First-principles data

We ran HSE06 on W3Mo (Immm) (remark: doubtful: it includes the strain energy of another functional's geometry) and found that its energy of formation is 0.00 eV/atom.
When ordered AlP0.25As0.5Sb0.25 (#121) is calculated with HSE06, the energy of formation is -0.55 eV/atom.
When NaCaCdAs (#216) is calculated with HSE06, the energy of formation is -0.50 eV/atom.
We ran OFR2 on Ti4NiPd (#65) and found that its energy of formation is -0.36 eV/atom.
When Zr2Ti3MoC6 (#123) is calculated with LDA (remark: doubtful: it includes the strain energy of another functional's geometry), the energy of formation is -0.75 eV/atom.
When In2PAs (C2/m) is calculated with PET-OMAD-S (machine-learned potential), the energy of formation is -0.09 eV/atom.
When Ba2Al2O5 (#12) is calculated with LDA (remark: doubtful: it includes the strain energy of another functional's geometry), the energy of formation is -3.25 eV/atom.
When Ba2SeS2 (#36) is calculated with r2SCAN+D4, the energy of formation is -1.91 eV/atom.
When V3Cr (#123) is calculated with HSE06, the energy of formation is 0.21 eV/atom.
We ran r2SCAN+SOC on Al2B2P3Sb (#160) and found that its energy of formation is -0.24 eV/atom.
When Ga2AlNSb2 (P3m1) is calculated with MS-PBEl, the energy of formation is 0.23 eV/atom.
When Mo5W (#65) is calculated with HSE06, the energy of formation is 0.00 eV/atom.
We ran PBEsol on PtLiAgSb (F-43m) and found that its energy of formation is -0.37 eV/atom.
When TiTaWMo (#47) is calculated with r2SCAN, the energy of formation is -0.04 eV/atom.
We ran LDA on ZnTl2Se4 (P-42m) (remark: doubtful: it includes the strain energy of another functional's geometry) and found that its energy of formation is -0.27 eV/atom.
When Au2Sn (#140) is calculated with HSE06 (remark: doubtful: it includes the strain energy of another functional's geometry), the energy of formation is -0.02 eV/atom.
We ran PET-OMAD-S (machine-learned potential) on BaAg2Se2 (#139) and found that its energy of formation is -0.86 eV/atom.
When ordered Cd0.75Zn0.25Te (#8) is calculated with r2SCAN, the energy of formation is -0.55 eV/atom.
When CuTaSn (#194) is calculated with PET-OMat-S (machine-learned potential), the energy of formation is 0.16 eV/atom.
When WMoIrRh (Pmmm) is calculated with TM, the energy of formation is -0.23 eV/atom.
When BaYCuSe3 (#63) is calculated with LDA (remark: doubtful: it includes the strain energy of another functional's geometry), the energy of formation is -1.61 eV/atom.
We ran PBEsol on Nb2CSi (P63/mmc) and found that its energy of formation is -0.65 eV/atom.
We ran rSCAN on CaPbCl4 (P4/mmm) and found that its energy of formation is -2.02 eV/atom.
We ran r2SCAN on ordered Pd2Si0.25Ge0.75 (#107) and found that its energy of formation is -0.52 eV/atom.
When BaAlF6 (Fm-3m) is calculated with RPA@r2SCAN, the energy of formation is -3.30 eV/atom.
When ordered Ga0.5In0.5S (#160) is calculated with PET-OMat-S (machine-learned potential), the energy of formation is -0.43 eV/atom.
We ran HSE06 on ordered Cd0.25Mg0.75O (#160) (remark: doubtful: it includes the strain energy of another functional's geometry) and found that its energy of formation is -2.22 eV/atom.
We ran PET-OMat-S (machine-learned potential) on LaRuSn (#129) and found that its energy of formation is -0.53 eV/atom.
We ran PBEsol on AgCuSi (#216) and found that its energy of formation is 0.17 eV/atom.
When VZr2TiN4 (#65) is calculated with PBEsol, the energy of formation is -1.63 eV/atom.
We ran SevenNet-l3i5 (machine-learned potential) on La2Pt3Si (#25) and found that its energy of formation is -1.11 eV/atom.
When TiCu2Si (#216) is calculated with HSE06, the energy of formation is -0.18 eV/atom.